Calculated properties

rev-vdW-DF2 run on single Ag adatom on bare CoSi2(111), ending in a Si-Co-Si trilayer (remark: the same calculation in r2SCAN+rVV10 missed its lab check on metal adatoms) finished: Eb of the adatom relative to the free atom (negative = bound) = -2.941 eV
r2SCAN meta-GGA run on In impurity in the Σ5 (001) twist GB of fcc Rh, one solute atom per 0.72 nm² (remark: this method missed its lab check) finished: min E_seg vs. substitutional solute in bulk Rh (E_seg < 0: segregation favored) = -0.66 eV